Simulation summary

When the complex formed by Hf-site Al and Hf-site Ta (AlHf–TaHf) in o-hafnium dioxide in Pca2<sub>1</sub>, orthorhombic (lowest-energy structure taken separately for each charge) is calculated with DD-r²SCAN (remark: not checked against measurements), the trap level E<sub>t</sub> − E<sub>v</sub> (+/0) is 1.33 eV, the pressure coefficient of the energy separation from the VBM up to the (+1/0) level is -3 meV/GPa and the pressure coefficient of the (+1/0) transition level relative to the conduction band, as depth below the CBM is 15 meV/GPa.
When Ge-site Li (LiGe) in cristobalite-like germanium(IV) selenide in I-42d, tetragonal is calculated with r²SCAN+rVV10 with HSE06 band edges (remark: a charge may not be stable), the trap level E<sub>t</sub> − E<sub>v</sub> (0/-) is 0.79 eV and the trap depth E<sub>c</sub> − E<sub>t</sub> (0/-) is 1.58 eV.
We ran DD-r²SCAN on the complex formed by Hf-site Ta and the Zr vacancy (TaHf–VZr) in hafnium zirconate in Pc, monoclinic (ordered phase of the alloy, minimum-energy defect configuration at each q) (remark: its two charges lie on unlike sites or axes; not checked against measurements) and found that its trap level E<sub>t</sub> − E<sub>v</sub> (-/3-) is 2.11 eV, its pressure coefficient of the energy separation from the VBM up to the (-1/-3) level is 16 meV/GPa and its pressure coefficient of the (-1/-3) transition level relative to the conduction band, as depth below the CBM is -2 meV/GPa.
We ran HISS on In-site Cr (CrIn) in zincblende indium(III) phosphide in F-43m, cubic (μ<sub>tot</sub>(q = 0) = 3 μB, μ<sub>tot</sub>(q = -1) = 4 μB) (remark: this method missed its lab check) and found that its trap level E<sub>t</sub> − E<sub>v</sub> (0/-) is 0.68 eV and its trap depth E<sub>c</sub> − E<sub>t</sub> (0/-) is 1.04 eV. Measurements on InP (F-43m) find a defect level above the valence band of 0.96 eV (for Cr, acceptor) and a defect level below the conduction band of 0.4 eV (for Cr, deep acceptor, approximate).
We ran r2SCAN on Pt on Al's site in wurtzite AlN in P63mc (net spin 1 μB at charge -2 and 0 μB at charge -3) (remark: this method missed its lab check) and found that its trap level E<sub>t</sub> − E<sub>v</sub> (2-/3-) is 3.71 eV and its trap depth E<sub>c</sub> − E<sub>t</sub> (2-/3-) is 1.20 eV.
We ran r2SCAN on the complex formed by Al-site Ge and Al-site Zn (GeAl–ZnAl) in sapphire (aluminium oxide) (lowest-energy structure taken separately for each charge) (remark: its two charges lie on unlike sites or axes; not checked against measurements) and found that its trap level E<sub>t</sub> − E<sub>v</sub> (+/0) is 0.19 eV, its pressure coefficient of the energy separation from the VBM up to the (+1/0) level is 2 meV/GPa and its pressure coefficient of the (+1/0) transition level relative to the conduction band, as depth below the CBM is 48 meV/GPa.
When O-site As (AsO) in bixbyite indium sesquioxide is calculated with r²SCAN with HSE06 band edges (remark: an unsure finite-size correction; the carriers may be the host's own; a charge may not be stable; the host's gap may be too narrow; this method missed its lab check), the trap level E<sub>t</sub> − E<sub>v</sub> (7+/5+) is 0.38 eV and the trap depth E<sub>c</sub> − E<sub>t</sub> (7+/5+) is 2.22 eV.
We ran HSE06 on Ga-site Ni (NiGa) in zincblende gallium(III) phosphide in F-43m, cubic (lowest-energy structure taken separately for each charge) (remark: not checked against measurements) and found that its trap level E<sub>t</sub> − E<sub>v</sub> (-/2-) is 1.64 eV, its pressure coefficient of the energy separation from the VBM up to the (-1/-2) level is -9 meV/GPa and its pressure coefficient of the (-1/-2) transition level relative to the conduction band, as depth below the CBM is -11 meV/GPa. In experiments on GaP (F-43m), the defect level above the valence band is 1.55 eV (for Ni, double acceptor (-/=)).
We ran r²SCAN+rVV10 on Zr on Mo's site beside O on S's site in free-standing monolayer 2H-MoS2 (remark: such values missed their lab check) and found that its trap level E<sub>t</sub> − E<sub>v</sub> (-/2-) is 1.79 eV, its trap depth E<sub>c</sub> − E<sub>t</sub> (-/2-) is -0.02 eV and its absolute (-1/-2) transition level (vacuum level = 0) is -4.38 eV.
When Zn-site Na (NaZn) in ZnMgO<sub>2</sub> in Pmc2<sub>1</sub>, orthorhombic (alloy with an ordered atomic arrangement) is calculated with HSE06 (remark: a charge may not be stable; the host's gap may be too narrow; not checked against measurements), the trap level E<sub>t</sub> − E<sub>v</sub> (+/0) is 0.08 eV and the trap depth E<sub>c</sub> − E<sub>t</sub> (+/0) is 3.78 eV.
When an Co atom inserted into amorphous Zr<sub>2</sub>Al<sub>2</sub>O<sub>7</sub> (mean over the most stable site of each cell) is calculated with DD-PBE0 on r²SCAN geometries (remark: not checked against measurements; a learned potential made the glass), the trap level E<sub>t</sub> − E<sub>v</sub> (3+/2+) is 1.53 eV and the trap level E<sub>t</sub> − E<sub>v</sub> (2+/+) is 3.94 eV.
We ran HSE06 on the complex formed by O-site F and Zr-site Ge (FO–GeZr) in monoclinic zirconium oxide in P2<sub>1</sub>/c, monoclinic (lowest-energy structure taken separately for each charge) (remark: not checked against measurements) and found that its trap level E<sub>t</sub> − E<sub>v</sub> (+/-) is 3.56 eV, its pressure coefficient of the energy separation from the VBM up to the (+1/-1) level is 26 meV/GPa and its pressure coefficient of the (+1/-1) transition level relative to the conduction band, as depth below the CBM is -30 meV/GPa.
We ran DD-PBE0 on r²SCAN geometries on an Rh atom inserted into amorphous MgAl<sub>2</sub>O<sub>4</sub> (mean over the most stable site of each cell) (remark: not checked against measurements; a learned potential made the glass) and found that its trap level E<sub>t</sub> − E<sub>v</sub> (3+/2+) is 2.54 eV, its trap level E<sub>t</sub> − E<sub>v</sub> (2+/+) is 3.25 eV, its trap level E<sub>t</sub> − E<sub>v</sub> (+/0) is 4.70 eV and its trap level E<sub>t</sub> − E<sub>v</sub> (0/-) is 4.95 eV.
We ran DD-RSH-CAM on Cd on Mo's site in 2H-MoSe2 in P63/mmc (remark: a charge may not be stable) and found that its trap level E<sub>t</sub> − E<sub>v</sub> (+/0) is 0.03 eV, its trap depth E<sub>c</sub> − E<sub>t</sub> (+/0) is 1.36 eV, its trap level E<sub>t</sub> − E<sub>v</sub> (0/-) is 0.20 eV, its trap depth E<sub>c</sub> − E<sub>t</sub> (0/-) is 1.18 eV, its trap level E<sub>t</sub> − E<sub>v</sub> (-/2-) is 1.10 eV and its trap depth E<sub>c</sub> − E<sub>t</sub> (-/2-) is 0.29 eV.
We ran dielectric-dependent range-separated hybrid r²SCAN on paired Nb_W and F_Se substitutionals at adjacent sites in free-standing monolayer 2H-WSe<sub>2</sub> (remark: such values missed their lab check) and found that its trap level E<sub>t</sub> − E<sub>v</sub> (0/-) is 2.13 eV, its trap depth E<sub>c</sub> − E<sub>t</sub> (0/-) is 0.45 eV and its absolute (0/-1) transition level (vacuum level = 0) is -3.64 eV.
When the complex formed by a C-on-Si antisite defect and Si-site Mg (CSi–MgSi) in 4H-carborundum (both defects at cubic (k) sites of the Si sublattice, net magnetic moment 1 μB when the charge is -1 and 0 μB when it is -2) is calculated with HSE06, the trap level E<sub>t</sub> − E<sub>v</sub> (-/2-) is 1.52 eV and the trap depth E<sub>c</sub> − E<sub>t</sub> (-/2-) is 1.62 eV.